Calculated properties

Calculations on a pair made of fluorine substituting for oxygen and niobium substituting for zirconium in m-ZrO2 (charge 0, spin 1, on the O site with 3 Zr at a mean 2.09 Å, about C1 symmetry, nucleus: F with 2 Zr at 2.15 to 2.26 Å and 1 Nb at 2.22 Å, part of the defect, 2.22 Å from the atom with the most spin) with r2SCAN on HSE06 geometries yield a site spin magnetisation (Voronoi-cell integration) of 0.056 electrons.
With DD-PBE0 on HSE06 geometries, we obtain for Ru on Si's site in 4H-SiC in P63mc (4H polytype, charge +1, spin 1/2, on the hexagonal site of Si, about C1 symmetry, nucleus: Ru with 4 C at 1.95 to 1.97 Å, part of the defect and with the most spin) (remark: sensitive to the k-mesh) a site spin magnetisation (Voronoi-cell integration) of 0.673 electrons.
Calculations on Y on Hf's site in HfO2 in Pca21 (charge 0, spin 1/2, about C1 symmetry, nucleus: Hf with 7 O at 2.02 to 2.22 Å, 2.2 Å from the atom with the most spin) with DD-PBE0 on HSE06 geometries (remark: a lower, rearranged state exists; the defect's images may have set the spin's place; the electron may be partly the host's own) yield a site spin magnetisation (Voronoi-cell integration) of -0.018 electrons.
Calculations on nickel substituting for tin in tetragonal rutile SnO2 (charge -1, spin 3/2, about D2h symmetry, nucleus: Sn with 6 O at 2.03 to 2.09 Å, 3.68 Å from the atom with the most spin, mean of 4 alike) with r2SCAN on HSE06 geometries (remark: the ground state is unsure) yield a site spin magnetisation (Voronoi-cell integration) of 0.002 electrons.
Calculations on tungsten substituting for hafnium in ordered Hf0.5Zr0.5O2 in Pc, No. 7 (polar orthorhombic phase, Hf and Zr in alternate (001) planes, charge -1, spin 3/2, about C1 symmetry, nucleus: Zr with 7 O at 2.05 to 2.29 Å, 3.42 Å from the atom with the most spin) with r2SCAN on HSE06 geometries yield a site spin magnetisation (Voronoi-cell integration) of 0.018 electrons.
Calculations on cobalt in an interstitial position in diamond cubic Si (charge 0, spin 1/2, about D3d symmetry, nucleus: Si with 4 Si at 2.36 Å, 5.88 Å from the atom with the most spin, mean of 2 alike) with r2SCAN on HSE06 geometries (remark: not HSE06's ground state) yield a site spin magnetisation (Voronoi-cell integration) of 0.002 electrons.